Calculated properties

DD-PBE0 on HSE06 geometries predicts that the H_i–Ti_Mg complex in MgO (magnesia) [Fm-3m, no. 225] (charge -1, spin 1, about C3v symmetry, nucleus: Ti with 1 H at 1.69 Å and 6 O at 2.23 to 2.25 Å, part of the defect and with the most spin) (remark: transition-metal guests' couplings missed their lab check; much of the isotropic part may be the PAW potential's error; the orbital term is left out, and may be large) has an isotropic part of the ⁴⁷Ti hyperfine tensor of 41.5 MHz.
optB88-vdW//rev-vdW-DF2 gives CH3CH2CHCH2 on the (100) surface of iridium (remark: the same calculation in rev-vdW-DF2 missed its lab check) an Ead (negative = bound) of -1.74 eV and a formation energy referenced to gas-phase CH4 and H2 of 1.69 eV.